| compound | space group | system | functional | remark | result |
|---|---|---|---|---|---|
| Mo | Im-3m | He trapped at a vacancy, vacancies in equilibrium, under 1 bar of He, if no compound forms | r2SCAN | not checked against measurements | log10 of the solubility in He atoms per host atom (100 °C) -71.2; log10 of the solubility in He atoms per host atom (400 °C) -42.2; log10 of the solubility in He atoms per host atom (800 °C) -28.6 |
| amorphous multicomponent oxide with In, Ga and Zn cations in a mole ratio of 2:2:1 | - | O atom (bonded to 1 In and 2 Zn; 3.67 Å from the defect) at interstitial H (charge +1; as a hydroxyl; nearest metals Ga at 2.4 Å, Ga at 2.4 Å, In at 2.9 Å, In at 3.1 Å and Ga at 3.1 Å) | r2SCAN | such values missed their lab check; a learned potential made the glass | quadrupole coupling C_Q of ¹⁷O 5.34 MHz; field-gradient asymmetry η 0.88 |
| Al(CH2CHCH2)(C2H5)(a) → Al(C2H5)(a) + CH2CHCH2(a), IrAl(110), Al/Ir termination | - | - | rev-vdW-DF2 | this method puts whole depositions too far uphill | reaction energy (each species adsorbed separately) -0.51 eV |
| organosilicate glass (SiCOH) in porous form (methyl:Si = 2:3, cell formula Si27C18O45H54) | - | one HF molecule, at the top of the barrier in one periodic cell's bottleneck, closest contact 2.40 Å between F of the gas and H of the glass, opening centred 2.25 Å from the nearest atom of the undisturbed structure | r2SCAN+rVV10 | the glass is a bond-switching model; the top is approximate, as no saddle converged | harmonic wavenumber of the guest with the glass held still (highest mode) 4010 cm-1; harmonic wavenumber of the guest with the glass held still (2nd highest mode) 320 cm-1; harmonic wavenumber of the guest with the glass held still (3rd highest mode) 100 cm-1; harmonic wavenumber of the guest with the glass held still (4th highest mode) 80 cm-1; harmonic wavenumber of the guest with the glass held still (5th highest mode) 50 cm-1 |